[DFT-r2SCAN] LaAu4Sb [F-43m]: shear modulus = 8.0 GPa, Young's modulus = 23.3 GPa, Poisson ratio = 0.46, density = 13.3 g/cm³, hydrostatic bulk modulus = 106 GPa, universal anisotropy index = 0.15